1. PrFe4P12 in Im-3: r²SCAN DOS(EF) 0.37 per eV per atom
2. Sn2Ni2Y in C2/m, #12: r²SCAN minimum Ni–Ni interatomic distance 2.52 angstrom, minimum Ni–Sn interatomic distance 2.53 angstrom, minimum Y–Ni interatomic distance 3.00 angstrom
3. Ag2Zn3Al in C2/c: r²SCAN mean atoms-in-molecules (AIM) basin volume for Ag 18.5 Å³, mean atoms-in-molecules (AIM) basin volume for Zn 14.5 Å³, mean atoms-in-molecules (AIM) basin volume for Al 12.2 Å³
4. CdAgCsTe2 in I-4m2, #119: r²SCAN+rVV10 elastic constant C11 53.2 GPa, elastic constant C12 11.6 GPa, elastic constant C13 16.6 GPa, elastic constant C33 35.3 GPa, elastic constant C44 6.6 GPa, elastic constant C66 7.5 GPa